Simulation summary

With DD-PBE0 on HSE06 geometries, we obtain for a Mg atom occupying a Hf lattice site in monoclinic hafnium oxide (charge -1, spin 1/2, about C1 symmetry, nucleus: Hf with 7 O at 2.03 to 2.22 Å, 2.16 Å from the atom with the most spin) (remark: this charge is never the stable one; the isotropic part lacks core polarization) an isotropic ¹⁷⁷Hf hyperfine coupling a of -19.0 MHz and an axial ¹⁷⁷Hf hyperfine coupling b (A∥ = a + 2b) of -0.84 MHz.